Simulation summary

crystal	symmetry	method	remark	energy of formation [eV/atom]
InSc₅N₅Sb	P3m1	DFT (LDA)	doubtful: it includes the strain energy of another functional's geometry	-1.44